[r2SCAN+rVV10] InF3(01-12), ligand transfer F* + SiBr4 → Br* + SiFBr3, which hands Br to a top In atom (originally bonded to 6 F), 1.17 nm² cell: d(Br–In) of the new bond in the product = 2.69 Å